{"compound": "Fe1 V3", "space_group": "Pm-3n", "system": "biaxially strained by -2.25% in the (001) plane", "method": "PET-OMat-S (machine-learned potential)", "lowest ω_opt(Γ) (< 0 if imaginary) [cm⁻¹]": 184.0}
{"compound": "Al1 In1 Te4 Zn1", "space_group": "I-4", "method": "HISS+SOC", "θ_D^el [K]": 200.7}